Simulation summary

Q: What does r²SCAN+rVV10, against HSE06's band edges give for interstitial Fe in BiSbTe3 (space group R3m)?
A: The donor level below the CBM is 0.03 eV and the min(E_T − E_V, E_C − E_T) for the deepest defect level is 0.27 eV.

Q: What does r²SCAN, against HSE06's band edges give for an interstitial selenium atom in moganite (SiO2)?
A: The donor level below the CBM is 4.81 eV, the E_A − E_V is 5.09 eV and the min(E_T − E_V, E_C − E_T) for the deepest defect level is 2.97 eV.

Task: estimate the a hydrogen-like model (on r²SCAN's band mass) result for an interstitial silver atom in triclinic AlGa7O12 (space group No. 2) (remark: a hydrogen-like estimate).
Answer: donor level below the CBM 0.04 eV

Q: What does r²SCAN, against HSE06's band edges give for a phosphorus-for-tellurium substitution in rhombohedral Si19Te8 (space group No. 161)?
A: The donor level below the CBM is 0.99 eV, the E_A − E_V is 0.42 eV and the min(E_T − E_V, E_C − E_T) for the deepest defect level is 0.42 eV.

Q: What does r²SCAN+rVV10, against HSE06's band edges give for an interstitial nitrogen atom in tetragonal CdHg2MgSe4 (space group No. 121)?
A: The donor level below the CBM is 0.31 eV and the min(E_T − E_V, E_C − E_T) for the deepest defect level is 0.31 eV.

Q: What does r²SCAN, against HSE06's band edges give for interstitial N in In4Sn3O12 (space group P-1)?
A: The donor level below the CBM is 0.60 eV and the min(E_T − E_V, E_C − E_T) for the deepest defect level is 1.37 eV.

Task: estimate the r²SCAN, against HSE06's band edges result for an interstitial hydrogen atom in orthorhombic Sc2Se3 (space group No. 70).
Answer: donor level below the CBM 0.27 eV, min(E_T − E_V, E_C − E_T) for the deepest defect level 0.27 eV, E_A − E_V 1.19 eV and defect formation energy of interstitial hydrogen in the +1 charge state for E_F at the top of the valence band 0.68 eV

Task: estimate the r²SCAN, against HSE06's band edges result for an indium-for-lead substitution in orthorhombic MgPb2O5 (space group No. 63).
Answer: donor level below the CBM 0.68 eV, min(E_T − E_V, E_C − E_T) for the deepest defect level 0.68 eV and dopant acceptor ionization energy E_A − E_V 0.97 eV

Q: What does r²SCAN, against HSE06's band edges give for an interstitial hydrogen atom in monoclinic PdSe2 (space group No. 15)?
A: The donor level below the CBM is 0.05 eV, the min(E_T − E_V, E_C − E_T) for the deepest defect level is 0.05 eV and the E_A − E_V is 0.66 eV.

Task: estimate the r²SCAN, against HSE06's band edges result for an interstitial hydrogen atom in orthorhombic CdBa2As2 (space group No. 36).
Answer: donor level below the CBM 0.33 eV, min(E_T − E_V, E_C − E_T) for the deepest defect level 0.33 eV, E_A − E_V 0.69 eV and defect formation energy of interstitial hydrogen in the +1 charge state for E_F at the top of the valence band 0.56 eV

Q: What does r²SCAN, against HSE06's band edges give for an interstitial lithium atom in cubic W2ZrO8 (space group No. 198)?
A: The donor level below the CBM is 1.11 eV and the min(E_T − E_V, E_C − E_T) for the deepest defect level is 1.11 eV.

Task: estimate the r²SCAN, against HSE06's band edges result for an osmium-for-boron substitution in zincblende BP.
Answer: donor level below the CBM 0.75 eV, E_A − E_V 1.72 eV and min(E_T − E_V, E_C − E_T) for the deepest defect level 0.75 eV

Task: estimate the r²SCAN, against HSE06's band edges result for a mercury-for-silicon substitution in 24R-SiC.
Answer: donor level below the CBM 1.94 eV, E_A − E_V 1.24 eV, min(E_T − E_V, E_C − E_T) for the deepest defect level 1.24 eV, defect luminescence band maximum 1.15 eV and defect capture barrier E_b (classical) 1.55 eV

Task: estimate the r²SCAN, against HSE06's band edges result for an antimony-for-sulfur substitution in cubic Zn3MgS4 (space group No. 215).
Answer: donor level below the CBM 2.53 eV, E_A − E_V 1.91 eV and min(E_T − E_V, E_C − E_T) for the deepest defect level 1.66 eV

Task: estimate the a hydrogen-like model (on r²SCAN's band mass) result for a niobium-for-tin substitution in wurtzite-derived orthorhombic SnZnN2 (space group No. 33) (remark: a hydrogen-like estimate).
Answer: donor level below the CBM 0.01 eV and min(E_T − E_V, E_C − E_T) for the deepest defect level 0.01 eV

Task: estimate the r²SCAN+rVV10, against HSE06's band edges result for Pd on As's site in TlAgPbAs2S5 (space group P-1).
Answer: donor level below the CBM 1.68 eV, E_A − E_V 0.84 eV and min(E_T − E_V, E_C − E_T) for the deepest defect level 0.84 eV

Task: estimate the a hydrogen-like model (on r²SCAN's band mass) result for an interstitial sodium atom in orthorhombic MgB7 (space group No. 74) (remark: a hydrogen-like estimate).
Answer: donor level below the CBM 0.01 eV and min(E_T − E_V, E_C − E_T) for the deepest defect level 0.01 eV

Task: estimate the r²SCAN, against HSE06's band edges result for Ta on Cu's site in stannite Cu2ZnGeS4 (space group I-42m).
Answer: donor level below the CBM 0.36 eV, E_A − E_V 1.27 eV and min(E_T − E_V, E_C − E_T) for the deepest defect level 0.77 eV

Task: estimate the r²SCAN, against HSE06's band edges result for an iron-for-aluminum substitution in tetragonal Al14Sr12O33 (space group No. 82).
Answer: donor level below the CBM 2.01 eV, E_A − E_V 2.74 eV and min(E_T − E_V, E_C − E_T) for the deepest defect level 0.83 eV

Task: estimate the a hydrogen-like model (on r²SCAN+rVV10's band mass) result for an interstitial sodium atom in monoclinic AuO (space group No. 12) (remark: a hydrogen-like estimate).
Answer: donor level below the CBM 0.12 eV and min(E_T − E_V, E_C − E_T) for the deepest defect level 0.12 eV

Task: estimate the r²SCAN+rVV10, against HSE06's band edges result for an indium-for-selenium substitution in triclinic Te3SeO8 (space group No. 2).
Answer: donor level below the CBM 2.98 eV, E_A − E_V 0.99 eV and min(E_T − E_V, E_C − E_T) for the deepest defect level 1.16 eV

Q: What does r²SCAN, against HSE06's band edges give for an interstitial chlorine atom in cubic SnS2 (space group No. 227)?
A: The donor level below the CBM is 0.43 eV, the E_A − E_V is 1.64 eV and the min(E_T − E_V, E_C − E_T) for the deepest defect level is 0.66 eV.

Q: What does r²SCAN, against HSE06's band edges give for a manganese-for-hafnium substitution in monoclinic ZrHfO4 (space group No. 14)?
A: The donor level below the CBM is 5.30 eV, the E_A − E_V is 2.36 eV and the min(E_T − E_V, E_C − E_T) for the deepest defect level is 2.42 eV.

Q: What does r²SCAN, against HSE06's band edges give for interstitial H in BaSb2O6 (space group P-31m)?
A: The donor level below the CBM is 0.95 eV, the min(E_T − E_V, E_C − E_T) for the deepest defect level is 0.95 eV and the formation energy of H_i⁺ at the VBM relative to H2 gas is -2.35 eV.